Calculated properties

Within DFT (LDA), Sc2Rh4ZnGe (C2/m, #12) is found to have a calculated band gap of 0.00 eV.
As measured, MoTe2 (1T', P21/m) has an optical gap of 0.06 eV (monolayer, mechanically exfoliated, approximate, FTIR absorption). Within mTASK, a freestanding sheet of 1T'-molybdenum ditelluride (1-layer-thick film) is found to have a calculated band gap of 0.00 eV.
The (001) facet of TaNi6Cu5 (P2/m, #10) (6.1 Å thick layer) was studied in DFT-HSE06, where its calculated band gap equals 0.00 eV.
CdHg3Se3Te (R3m, #160) was studied in SCAN0 (remark: doubtful: the run may have ended in a false, metastable or unconverged electronic or spin state), where its calculated band gap equals 0.51 eV.
Within DFT-r2SCAN, the (0001) facet of magnesium boron nitride (P6_3/m, #176) (8.9 Å thick layer) is found to have a calculated band gap of 2.45 eV.
The (11-20) facet of layered LiRhO2 (R-3m, #166) (6.1 Å thick layer) was studied in DFT-HSE06, where its calculated band gap equals 1.25 eV.
Within HSE12s, the (100) facet of SrIr2SnSb (P4/nmm, #129) (6.6 Å thick layer) is found to have a calculated band gap of 0.00 eV.
The (100) facet of BZrN2Cl (I-4m2, #119) (7.8 Å thick layer) was studied in DFT-PBEsol, where its calculated band gap equals 2.36 eV.
Ti4GeC2Bi (P-6m2, #187) was studied in DFT-HSE06, where its calculated band gap equals 0.00 eV.
Within DFT-PBEsol, the (010) facet of CdHg4STe4 (Imm2, #44) (11.3 Å thick layer) is found to have a calculated band gap of 0.54 eV.
Sc2AlB3N6 (P31m, #157) was studied in DFT-HSE06, where its calculated band gap equals 3.63 eV.
Within DFT-r2SCAN, the (101) facet of NbSiSb (P4/nmm, #129) (6.6 Å thick layer) is found to have a calculated band gap of 0.00 eV.
Within r2SCAN50, La3ScO6 (R-3, #148) is found to have a calculated band gap of 8.70 eV.
Within DFT-PBEsol, the (10-11) surface of Ag4Sn2Se5 (R-3m) (7.2 Å film) is found to have a calculated band gap of 0.00 eV.
Within DFT-HSE06, La3Pt3Ge (P-1, #2) is found to have a calculated band gap of 0.00 eV.
Cs4BiSbO5 (Cm, #8) was studied in DSH, where its calculated band gap equals 5.15 eV.